Q: What does r2SCAN meta-GGA give for iodine interstitial migration in tetragonal iridium oxide (P4_2/mnm) (remark: not checked against measurements; the small cell strains the interstitial, raising its energy; in at least one functional the barrier is too small to resolve; reaching this path from the most stable site may cost more)?
A: The diffusion barrier along [001] without ZPE correction is 0.29 eV and the ZPE-corrected diffusion barrier along [001] is 0.27 eV.